Calculated properties

| formula | space group | system | theory | remark | result |
|---|---|---|---|---|---|
| Ti3NiAgAl | I4/mmm | - | DFT-r2SCAN | - | theoretical density 6.035 g/cm^3; avg. NN distance rNN 2.688 angstrom; lattice parameter a 4.009 angstrom; c-axis lattice parameter 23.08 angstrom; mean Ni–neighbor distance (13 nearest neighbors) 2.860 angstrom; mean Ag–neighbor distance (13 nearest neighbors) 2.854 angstrom |
| Sr3CaSn4O12 | Pm | - | PBEsol0+SOC | - | calculated largest energy gap near the Fermi level 4.337 eV; calculated HOMO-LUMO gap 4.337 eV |
| triclinic Ca2Zn2Bi3 | P-1, No. 2 | Pb_Bi defect (next to 1 Bi, 6 Ca and 1 Zn), on 1 of 12 sublattice sites | DFT-PBEsol | - | substitution energy E_sub 0.36 eV |
| monoclinic ordered Cd0.4Zn0.6S | C2, No. 5 | - | DFT-r2SCAN | - | volume per atom 21.7 Å³/atom |
| tetragonal Co3Ag2Cu2(100) | I4mm, No. 107 | slab thickness = 5.3 Å | DFT-r2SCAN | - | electronic DOS in a window of about ±0.2 eV centered on the Fermi energy 0.582 states/eV per atom; spin polarization ratio near the Fermi energy -52.62 %; maximum site-projected spin moment 2.037 μ_B |
| Ag3O4 | P21/c | (010) surface, 4.6 Å film | DFT-PBEsol | - | E_vac − EF 6.35 eV |
| tetragonal ZrIn2Al(100) | I4/mmm, No. 139 | slab thickness = 10.3 Å | DFT-HSE06 | doubtful | electronic DOS in a window of about ±0.2 eV centered on the Fermi energy 0.459 states/eV per atom |
| tetragonal TiNbRh6In4 | I4/mmm, No. 139 | - | DFT-HSE06 | - | B0 177 GPa |